* MgAu2Sn (Fm-3m), (110) surface, 4.8 Å film: HSE06 near-Fermi-level density of states (DOS, window half-width ≈ 0.2 eV) 0.309 states/eV per atom
* UAs (Fm-3m), (001) surface, 11.4 Å film: r²SCAN near-Fermi-level density of states (DOS, window half-width ≈ 0.2 eV) 1.639 states/eV per atom, electron spin polarization in an energy window around EF 79.26 %, maximum local spin moment 2.455 Bohr magnetons